Simulation summary

CoFeHfSn (F4̄3m, no. 216) by r²SCAN => elastic tensor component C11 256 GPa, elastic tensor component C12 96.0 GPa, elastic tensor component C44 102 GPa